Simulation summary

[r2SCAN+rVV10] La2PbTe (P4/mmm), neutral Te vacancy: change of the net moment by a vacancy = 0.00 μB
[r2SCAN+rVV10] (0001) rosiaite-type SrSb2O6 surface (remark: about 2.6 eV more on a face of like energy): semilocal electron affinity = 1.50 eV, semilocal ionisation energy = 5.23 eV
[r2SCAN] Cu2Y (Imma): energy of formation = -0.2 eV/atom
[r2SCAN] (110) PbEu surface (P4/mmm) (remark: on (110), N next to Eu, H to Eu and Pb): barrier to splitting adsorbed NH3 in r2SCAN = 1.37 eV, barrier to splitting gaseous NH3 in r2SCAN = 0.59 eV, transition-state energy for splitting NH3 in r2SCAN = 0.591 eV
[PBEsol] Cr2VC2 (Cmcm): energy of formation = -0.3 eV/atom
[an optimally tuned hybrid with spin-orbit coupling] SnGeO4 (I41md): calculated band gap = 3.7 eV
[r2SCAN] ZnO (F-43m): density = 5.73 g/cm³, energy above competing phases = 9 meV/atom, cohesive energy = 3.78 eV/atom; vs expt.: ZnO (P63mc): density 5.67 g/cm³ (298 K), cohesive energy 728.18 kJ/mol (atomisation enthalpy at 298 K)
[r2SCAN] MgCN2 (I-42d): density = 1.94 g/cm³, energy above competing phases = 94 meV/atom, cohesive energy = 5.39 eV/atom
[the study of a defect (r2SCAN+rVV10, against HSE06's band edges)] In2SnTe (I-42d), Pd on In's site: defect's formation energy in mid-gap, under the growth that favours it = 2.40 eV
[r2SCAN] CaCu4Ga2 (P42/mnm): energy of formation = -0.2 eV/atom
[HSE06] CdSrSi2P4 (I-4): calculated band gap = 1.0 eV
[an estimate of Ce³⁺'s light (r2SCAN+U ΔSCF and a learned potential's force constants, scaled to measurement)] CaY2BeO5 (Pna21): estimated energy of Ce³⁺'s 5d-4f emission = 2.48 eV
[r2SCAN+rVV10] (210) cubic perovskite MoBaO3 surface: surface energy = 1.7 J/m2
[r2SCAN] NbRhO4 (I41md): calculated band gap = 1.2 eV
[r2SCAN+rVV10] Sr2Pt6Al (C2/m): density = 13.50 g/cm³, energy above competing phases = 146 meV/atom, cohesive energy = 5.70 eV/atom, states at Fermi level = 0.29 per eV per atom
[HSEsol] Zn8Ge8Sb15P (C2): density = 5.66 g/cm³, energy above competing phases = 28 meV/atom
[r2SCAN] (11-22) K2TeO3 surface (P-3) (remark: perhaps lowered by a distortion): surface energy = 0.3 J/m2
[HSE06] Mg2GaAsN4 (Pmn21): energy of formation = -0.5 eV/atom
[r2SCAN] Ta2Ti4C5 (C2/m): volume = 11 Å³/atom
[r2SCAN+rVV10] Ac5SrTe8 (I-4): density = 7.56 g/cm³, energy above competing phases = -7 meV/atom, cohesive energy = 4.87 eV/atom, states at Fermi level = 0.52 per eV per atom
[r2SCAN] 8H hexagonal perovskite TaCrBa2O6: density = 7.45 g/cm³, energy above competing phases = -71 meV/atom, cohesive energy = 6.38 eV/atom
[r2SCAN] Li3BaMnN3 (R-3): shear modulus = 50 GPa, Young's modulus = 124 GPa
[r2SCAN] La3Al4 (Immm): density = 4.41 g/cm³, energy above competing phases = 49 meV/atom, cohesive energy = 4.19 eV/atom, states at Fermi level = 0.61 per eV per atom
[r2SCAN, of the electrons alone, at long wavelengths] Ga3LaCaO7 (Cmm2): birefringence = 0.048, refractive index = 1.859